- hexagonal ZnO in P63mc, interstitial Cu atom at the (10-10) inversion domain boundary (IDB* structure), charge state +1: r2SCAN (remark: not checked against measurements) segregation energy at the lowest-energy site in the fault (negative = bound) -0.867 eV
- amorphous InGaZnO4 with a low mass density of 5.53 g cm⁻³, In atom (bonded to 4 O; to 5 O without the defect; 2.54 Å from the defect) at an O vacancy holding one H (charge +1; as H on metal; the missing O was bonded to 4 In; nearest metals In at 2.2 Å, In at 2.3 Å, In at 2.5 Å, In at 2.5 Å and Ga at 3.5 Å): LAK on r2SCAN geometries (remark: such values missed their lab check, which had only other elements; a learned potential made the glass) quadrupole coupling constant C_Q of ¹¹⁵In 284 MHz
- ScCl on the Al-precovered (13.8 atoms nm⁻²), Al/Sc-terminated Al3Sc(111) surface, slab cell with a surface area of 1.16 nm²: rev-vdW-DF2 minimum adsorbate–surface Sc–Al distance 2.81 Å, internal Sc-Cl bond length of the adsorbate 2.31 Å
- PBr⁺ + O + 2e⁻ channel in electron ionization of gaseous POBr: r2SCAN-D4//ωB97X-D3(BJ) (remark: not checked against measurements) reaction threshold energy from thermochemistry at 0 K 15.45 eV